Simulation summary

We ran DFT (LDA) on IrO2 [No. 136] and found that its density of states within about 0.2 eV of the Fermi level is 0.496 states/eV per atom.
We ran SevenNet-l3i5 (machine-learned potential) on Al2As3In [No. 156] (uniaxially strained by +1.6% along [0001]) and found that its volume is 25.8 Å³ per atom.
We ran MACE-MPA-0 (machine-learned potential) on Mn3Ni3Sn2 [Pm] (+2.4% uniaxial strain along [100]) and found that its energy relative to the unstrained cell is 2.905 meV/atom and its uniaxial stress, positive in tension is 2.524 GPa.
We ran HSE06@PBE on matlockite-type BaClF [No. 129] (under 3 GPa pressure) and found that its calculated band gap is 6.78 eV.